Computed values

With r²SCAN+rVV10, we obtain for the reaction O-H* + SiMe3(NMe2) → O-SiMe3* + HNMe2 (first ligand exchange) on α-quartz SiO2(10-10) with 7.6 vicinal silanols per nm² (A = 1.31 nm² per surface cell) (remark: other bonds change too) a zero-point correction to the reaction energy (from the separated reactants to the separated products) of 0.03 eV.